First-principles data

benzotriazole adsorbed on amorphous Si3N4 with 4.3 NH2 and 4.3 NH per nm², adsorbed without dissociation, 0.86/nm²; ωB97M-V//r2SCAN+rVV10 (remark: not checked against measurements; one small patch, and a learned potential made the glass; the surface is metastable, as it has a lower form); adsorption energy, negative when adsorption is favourable -1.12 eV
dissociation of [Hg(OH)(H₂O)₂]⁺ into [Hg(OH)₂(H₂O)] and H⁺ in aqueous solution; ωB97M-V/SMD//B3LYP-D4 with no outer waters and a literature proton hydration energy (remark: this method missed its lab check; the method's mean absolute error on like measurements is 4.1 log units); pK_a at 25 °C -2.4; standard molar Gibbs energy of reaction at 25 °C -13.8 kJ/mol
the aqueous cleavage of the Ge-Ge bond of GeH(SiH3)2-GeH3 (a cluster model of SiGe) by F⁻, 3 further explicit waters, etchant at 1 mol/L, direct path with no adduct; ωB97M-V/SMD//B3LYP-D4 (remark: this method missed its lab check); Gibbs energy change ΔG for forming the prereaction complex from the separated reactants at 25 °C 36.1 kJ/mol; Gibbs energy of the first transition state relative to the separated reactants (Ge-F forms, Ge-O forms and Ge-Ge breaks, 25 °C) 148.8 kJ/mol; Gibbs energy with respect to the infinitely separated reactants of the intermediate with the bond cleaved and a new group attached to the centre at 25 °C 141.8 kJ/mol; Gibbs free energy of the second transition state (H transfer) relative to the separated reactants at 25 °C 164.0 kJ/mol; ΔGPC relative to isolated reactants (T = 25 °C) 73.1 kJ/mol
amorphous InGaZnO4 (cooled at 3 K/ps), In atom (bonded to 6 O at 2.09 to 2.25 Å), defect-free, quenched sample 1; LAK on r2SCAN geometries (remark: such values missed their lab check, which had only other elements; a learned potential made the glass); ¹¹⁵In nuclear quadrupole coupling constant (C_Q) 190 MHz
gas-phase dissociative ionization e⁻ + Ge(OH)(hfac) → Ge(hfac)⁺ + OH + 2 e⁻, hfac: hexafluoroacetylacetonato; B2GP-PLYP-D3(BJ)//ωB97X-D3(BJ) (remark: not checked against measurements); thermochemical reaction threshold ΔE(0 K) 10.89 eV
Mo(CO) on Mo(110) with 10.7 preadsorbed N atoms per nm², periodic surface cell of 1.12 square nanometres; rev-vdW-DF2 (remark: the surface itself rearranges; the layer has a lower arrangement that the search missed); q_ads (Bader) 1.22 e; ΔΦ_ads -0.35 eV; highest-frequency harmonic mode of the adsorbate 2002 cm^-1
CH2NCHC(CH2)O adsorbed on Cu(111); rev-vdW-DF2 (remark: this method missed its lab check); reaction energy of formation from gaseous CH₄, NH₃, H₂O and H₂ 5.87 eV
(101) surface of α-cristobalite SiO₂ with an areal chlorine density of 4.9 nm⁻², reaction Cl* + SiMe3(NMe2) → NMe2* + SiMe3Cl (SiMe3(NMe2) = (dimethylamino)trimethylsilane), 1.63 nm² periodic slab model; HSE06-D3(BJ)//r2SCAN+rVV10 (remark: r2SCAN+rVV10 missed its lab check on barriers); activation energy from the adsorbed state 1.72 eV; saddle-point energy relative to the isolated reactants 1.24 eV
reaction SnFI₂(g) + e⁻ → SnFI(g) + I⁻(g); CCSD(T)//ωB97X-D3(BJ) (remark: not checked against measurements); thermochemical reaction threshold ΔE(0 K) -2.19 eV
amorphous indium gallium zinc oxide with an atomic ratio of In:Ga:Zn = 1:3:2, Ga atom (bonded to 5 O; 3.71 Å from the defect) at an O vacancy (charge 0; the missing O was bonded to 2 In, 1 Ga and 1 Zn; nearest metals In at 1.8 Å, In at 1.9 Å, Ga at 2.2 Å, Zn at 2.5 Å and Ga at 3.6 Å); HSE06 on r2SCAN geometries (remark: such values missed their lab check; a learned potential made the glass); ⁷¹Ga NMR quadrupolar coupling parameter C_Q 16.9 MHz
the gas-phase dissociative ionization e⁻ + BMe(NH2) → B(NH2) + CH3⁺ + 2 e⁻; PBE0-D3(BJ)//ωB97X-D3(BJ) (remark: not checked against measurements); thermochemical reaction threshold ΔE(0 K) 13.19 eV
Si, complex formed by a substitutional Au atom and a substitutional C atom, charge 0, spin 1/2, about Cs symmetry, nucleus: Au with 1 C at 2.23 Å and 3 Si at 2.47 to 2.52 Å, part of the defect, 2.52 Å from the atom with the most spin; DFT-HSE06 (remark: transition-metal guests' couplings missed their lab check; the orbital term is left out, and may be large); A_iso(¹⁹⁷Au) -39.9 MHz; b(¹⁹⁷Au) (A∥ = A_iso + 2b) 16.6 MHz
(0001)-oriented 4H-SiC with an otherwise H-saturated surface, reaction CH3* + H* → CH2* + H2(g) (elimination from an adsorbed fragment; the group's H leaves with the other site's H, and its C atom bonds to that site) at two neighbouring top atoms (Si-CH3 and Si-H), computational cell spanning 0.98 nm^2; HSE06-D3(BJ)//r2SCAN+rVV10 with a CCSD(T) cluster correction (remark: not checked against measurements); energy barrier 4.07 eV; reverse energy barrier from the product state before desorption 1.37 eV
perovskite-phase BaTiO₃ with Hf occupying 5 of the Ti sites in 8 formula units, one quasi-random cell, stress-free, space group Amm2; DFT-PBEsol (remark: not checked against measurements; its symmetry isn't settled); lowest zone-centre optical mode frequency (40-atom cell, LO–TO splitting neglected) 21 cm^-1; ω_max(Γ) (optical modes, 40-atom cell, no LO-TO splitting) 852 cm^-1
Ta(CH₃O)₂* → Ta(CH₃O)* + CH₃O* on Al-terminated Al₃Ta(110); r2SCAN+rVV10//rev-vdW-DF2 (remark: this method puts whole depositions too far uphill); ΔE_rxn (species adsorbed separately) 0.24 eV
an isolated pair of neutral I and Au atoms, lowest electronic state found, relative to the separate atoms; scalar-relativistic PBE0 (remark: not checked against measurements); interatomic potential energy U(r) at r = 1.5 Å 35.85 eV; interatomic potential energy U(r) at r = 1.6 Å 22.13 eV; interatomic potential energy U(r) at r = 1.8 Å 7.165 eV; interatomic potential energy U(r) at r = 2 Å 0.770 eV; interatomic potential energy U(r) at r = 2.2 Å -1.752 eV; interatomic potential energy U(r) at r = 2.4 Å -2.518 eV
am-Al₂O₃ with a surface OH concentration of 7.2 per nm², Cl atom (bonded to Zr; one of 3 alike) of intact adsorbed ZrCl4, 0.90 nm⁻² coverage; HSE06 ΔSCF on r2SCAN+rVV10 geometries (remark: not checked against measurements; one small patch, and a learned potential made the glass; the surface is metastable, as it has a lower form; a bond of the surface opens); Cl 2p3/2 binding energy shift relative to Cl bonded to Zr in gas-phase ZrCl₄ -2.96 eV
gaseous GeMeF3, name: trifluoro(methyl)germane; ωB97M-V without VV10//ωB97X-D3(BJ) (remark: not checked against measurements); mean electronic polarisability at zero frequency 6.00 Å³
clean (0001) facet of Ru, reaction HfCp(NMe2)3 → C11H22HfN3* + H* (by C-H scission; HfCp(NMe2)3 = (cyclopentadienyl)tris(dimethylamido)hafnium) at a full inhibitor layer of butanal (bound by butanal → C4H7O* + ½ H2; 3.8 per nm²), 1.57 nm² periodic slab model; rev-vdW-DF2//r2SCAN+rVV10 (remark: not checked against measurements; a product has no bond to the surface, and might desorb); reaction energy to the adsorbed products, relative to the separated reactants -0.05 eV
reaction Rh(cod)Cp(g) + 1/2 CH3CH(CH3)OH(g) → Rh(s) + cod(g) + CpH(g) + 1/2 CH3C(CH3)O(g), cod: 1,5-cyclooctadiene; ωB97M-V with measured sublimation enthalpies (remark: this method missed its lab check); 298 K reaction enthalpy 0.10 eV
gas-phase reaction HF + Si(OH)3(Si(OH)3) → SiH(OH)3 + SiF(OH)3, second reactant: a molecular model of an oxygen vacancy, which is an Si-Si bond; surface modeled: silica; transition-state theory with Eckart tunneling on ωB97M-V//ωB97X-D3(BJ) (remark: not checked against measurements); log10(k∞/cm³ molecule⁻¹ s⁻¹) at 100 °C -28.0; log10(k∞/cm³ molecule⁻¹ s⁻¹) at 200 °C -25.0; log10(k∞/cm³ molecule⁻¹ s⁻¹) at 300 °C -23.0; log10(k∞/cm³ molecule⁻¹ s⁻¹) at 400 °C -21.6
(111) generalized stacking fault at the midpoint of the 1/6[11-2] shear in an fcc Cu₀.₉₁₇Ag₀.₀₈₃ random solid solution, no solute enrichment or depletion; DFT-r2SCAN (remark: not checked against measurements); GSF energy 160 mJ/m²
bare Ge(100) in the p(2×2) buckled-dimer reconstruction, Br atom (bonded to Ge of the surface) of reacted HBr (split into Br (on Ge) and H (on Ge)), 0.78 nm⁻² coverage; PBEsol ΔSCF on r2SCAN+rVV10 geometries (remark: its lab check passed, but had no case like this; other products may be lower); Br 3d5/2 XPS peak position on a binding-energy scale zeroed at the adsorbate-free surface's vacuum level and calibrated with one measured line 73.42 eV
reaction Al(N(CH3)2)3* → Al(N(CH3)2)2* + N(CH3)2* on Al/Rh-terminated RhAl(110) precovered with 12.4 F per nm², periodic surface cell of 1.77 square nanometres; harmonic transition-state theory on RPBE//rev-vdW-DF2 (remark: the layer has a lower arrangement that the search missed; the surface itself rearranges; the layer rearranges into a lower form than its reference; may include a further rebuilding of the surface; may be too fast, as any rise to the separated fragments isn't counted); log10 of the reactive sticking coefficient at 300 °C, neglecting site blocking by the layer -7.6